First-principles data

Task: estimate the hybrid DFT (HSE06) result for a (10-10) thin film of RuZn$_2$Si (≈10-Å-thick layer with the outermost Ru substituted by Fe, indices in the ordered crystal's lattice basis).
Answer: net magnetization 0.22 μB per atom

Task: estimate the DFT-PBEsol result for potassium nickel trichloride [C2/m, #12].
Answer: net magnetization 0.40 μB per atom

Q: What does HISS give for the CrTaC$_2$ (110) surface [P4/mmm, #123] (10.8-Å-thick slab)?
A: The net magnetization is 0.66 μB per atom.

Q: What does DFT-PBEsol give for the (100) surface of CoAlGe [P4/nmm] (7.8 Å film)?
A: The net magnetization is 0.00 μB per atom.

Q: What does PBEsol+SOC give for a freestanding sheet of MnS$_6$F$_2$ [C2/m, #12] (1 layer thick) (remark: not the ground state)?
A: The net magnetization is 0.56 μB per atom.

Q: What does hybrid DFT (HSE06) give for the ZrTiSn (001) surface [I4/mmm, #139] (7.8-Å-thick slab)?
A: The net magnetization is 0.68 μB per atom.

Task: estimate the DFT-PBEsol result for Rh$_2$Co$_8$Pt [C2/m, #12].
Answer: net magnetization 1.36 μB per atom

Q: What does hybrid DFT (HSE06) give for Ba$_2$CuF$_6$ [Cmce, #64]?
A: The net magnetization is 0.11 μB per atom.

Q: What does PBEsol+SOC give for SmCuO$_2$ [R-3m, #166]?
A: The net magnetization is 1.24 μB per atom.

Task: estimate the hybrid DFT (HSE06) result for the Y$_2$Co$_3$Ge (10-10) surface [P6$_3$/mmc, #194] (4.5-Å-thick slab).
Answer: net magnetization 0.78 μB per atom

Task: estimate the r²SCAN+SOC result for FeCuAl [P4/nmm].
Answer: net magnetization 0.78 μB per atom

Task: estimate the DFT (r2SCAN) result for a (010) thin film of WIrCo$_2$ (~9 Å slab cut parallel to {10-10} of the hexagonal parent structure, with Ru occupying the outermost Ir sites).
Answer: net magnetization 0.58 μB per atom

Task: estimate the HISS result for the manganese disilicide (001) surface [I4/mmm, #139] (11.0-Å-thick slab).
Answer: net magnetization 0.82 μB per atom

Task: estimate the DFT-PBEsol result for the Co$_5$Ge$_3$ (10-11) surface [P6$_3$/mcm, #193] (3.7-Å-thick slab).
Answer: net magnetization 0.68 μB per atom

Q: What does DFT-PBEsol give for the Mo$_2$IrNiGe$_2$ (001) surface [P-4m2, #115] (18.9-Å-thick slab)?
A: The net magnetization is 0.13 μB per atom.

Task: estimate the HSE12 result for U3Pd2PtIn3 [P-6].
Answer: net magnetization 0.77 μB per atom

Task: estimate the r²SCAN+rVV10 result for the CoI$_2$O$_6$ (001) surface [P2$_1$, #4] (9.3-Å-thick slab).
Answer: net magnetization 0.33 μB per atom

Q: What does hybrid DFT (HSE06) give for Ti$_3$Ag$_2$Al [P4/mmm, #123]?
A: The net magnetization is 0.53 μB per atom.

Task: estimate the HISS result for the Ni$_2$Cu (001) surface [I4$_1$/amd, #141] (10.5-Å-thick slab).
Answer: net magnetization 0.60 μB per atom

Q: What does DFT (r2SCAN) give for CoPt2Ni [P4/mmm]?
A: The net magnetization is 0.93 μB per atom.

Q: What does v2-sregTM give for the VIr$_2$ (001) surface [I4$_1$/amd, #141] (5.8-Å-thick slab)?
A: The net magnetization is 0.04 μB per atom.

Task: estimate the DFT-PBEsol result for RuCo$_2$Ni$_2$RhAl$_6$ [Pmm2, #25].
Answer: net magnetization 0.06 μB per atom

Task: estimate the DFT-PBEsol result for CePdSb [P6$_3$/mmc, #194].
Answer: net magnetization 0.33 μB per atom
In experiments on CePdSb (phase not stated), the saturation moment per atom is 0.4 μB.

Task: estimate the hybrid DFT (HSE06) result for Fe$_2$Co$_3$Pt$_5$ [P4/mmm, #123].
Answer: net magnetization 1.49 μB per atom